DFT results

formula & symmetry & functional & remark & energy of formation [eV per atom] \\
\hline
Cu$_{3}$Ag$_{2}$Co$_{3}$ & #156 & r2SCAN & - & 0.19 \\
HfSnSi$_{2}$O$_{8}$ & #12 & PBEsol & - & -2.55 \\
Y$_{3}$SiC & #221 & r2SCAN & - & -0.63 \\
Al$_{7}$InN$_{5}$As$_{3}$ & #6 & PBEsol & - & -0.57 \\
InSc$_{2}$F$_{7}$ & #65 & SG4 & doubtful: it includes the strain energy of another functional's geometry & -3.38 \\
BeCu$_{2}$SiS$_{3}$Se & #8 & PET-MAD-S 1.6+D3(BJ) (machine-learned potential) & - & -0.70 \\
InSbGeS$_{4}$ & #160 & r2SCAN+rVV10 & - & -0.47 \\
InSbSeTe$_{2}$ & #12 & PET-MAD-S 1.6+D3(BJ) (machine-learned potential) & - & -0.37 \\
ordered Zr$_{0.25}$Ti$_{0.75}$AgIn & #215 & r2SCAN & - & 0.02 \\
BaFr$_{2}$Cl$_{4}$ & #139 & PBEsol & - & -2.17 \\
ordered Sn$_{0.125}$Ge$_{0.875}$ & #25 & optB88-vdW & doubtful: it includes the strain energy of another functional's geometry & 0.03 \\
AgZrMg$_{4}$ & #123 & PBEsol & - & -0.07 \\